Computed values

[DFT-LDA] KLiAuAs (R3m): D(E) averaged from about 0.2 eV below to about 0.2 eV above EF = 0.066 states/eV per atom
[DFT-LDA] ordered CaIn₃Si₀.₅Ge₀.₅ (Amm2): calculated VBM–CBM gap = 0.00 eV
[WC] FePt₂Ga intermetallic (I4/mmm), +1% uniaxial strain along [001]: net magnetization = 0.83 μB per atom
[GGA-PBEsol] CaIrInSn (Cmc21), at 2 GPa: volume per atom = 21.3 A^3/atom